First-principles data

Crystal, Space group, System, Method, Result
PdNaGe, No. 129, -, r2SCAN meta-GGA, ΔE_f -0.40 eV/atom
Pb2Hg2TmNa3, No. 224, -, GGA-PBEsol, "mean linear thermal expansion coefficient at 300 K (full QHA, PBEsol) 29.0 ppm/K; fraction of the positive contribution to thermal expansion canceled by modes with negative Grüneisen parameters at 300 K (PBEsol) 0.0 %; isentropic temperature-pressure coefficient (PBEsol, 300 K) 13.3 K/GPa"
indium(II) oxide, No. 139, -, r2SCAN meta-GGA, atomic volume 18.2 A^3/atom
Ti2H, No. 47, -, r2SCAN meta-GGA, atomic volume 12.6 A^3/atom
Sn2IrCa, No. 63, -, "r2SCAN, for the best-conducting or the mean polarisation", lowest plasmon energy for the most conductive or the average polarisation 15.48 eV
Hf2LiN3, No. 71, -, r2SCAN meta-GGA, bulk modulus K 200 GPa
BaZnGaPb2, I4mm, -, r2SCAN meta-GGA, "phonon-limited resistivity along the most conductive direction at 300 K 10.64 μΩ·cm; ratio of the resistivity along the least conductive direction to that along the most conductive 9.09; phonon-limited resistivity at 77 K from the Ziman formula (r2SCAN) 3.31 μΩ·cm; r2SCAN relative temperature coefficient of the electron-phonon resistivity, d(ln ρ)/dT, at 300 K 0.342 % per K; τ_Drude (300 K, r2SCAN) 10.8 fs; Drude plasma frequency calculated with r2SCAN 5.47 eV"
Ga2B3N3Te2, No. 143, -, HSE06 with spin-orbit coupling, overall uniaxial spin fraction at the conduction band minimum in HSE06 50 %; difference between the minimum direct gap and the fundamental gap (HSE06+SOC) 0.01 eV; valley splitting at the valence band maximum (HSE06) 0.000 meV
AgK, No. 225, -, HSE06 hybrid DFT, calculated band gap 1.16 eV
CdTi(BO3)2, R-3, -, r2SCAN meta-GGA, frequency of the highest optical mode at q = 0 neglecting LO–TO splitting 1220 cm^-1; phonon frequency ω of the strongest Raman-active mode with 120 < ω < 400 cm⁻¹ 384 cm^-1; Raman scattering efficiency of the strongest peak in the 120–400 cm⁻¹ range 235.7 10⁻⁹ per cm and steradian; Raman efficiency summed over all non-longitudinal modes between 120 and 400 cm⁻¹ 336.7 10⁻⁹ per cm and steradian; integrated intensity of the strongest Raman peak between 120 and 400 cm⁻¹ relative to the whole spectrum 27 %
Ru2CsSb2, No. 139, -, r2SCAN meta-GGA, solar absorptivity of a planar surface 58 %; plasmonic quality factor −ε_1/ε_2 at 633 nm 0.00; reflectance R at λ = 633 nm 43 %; daylight transmittance at a film thickness of 10 nm 27 %; difference in reflectivity between polarization directions at a wavelength of 633 nm 1 points; second-largest principal plasma energy ħω_p as a fraction of the largest 1
potassium trifluorochromate(II), No. 140, element: Cr, PBEsol+U+V (U and V by linear response), E_g (PBEsol+U+V) 3.42 eV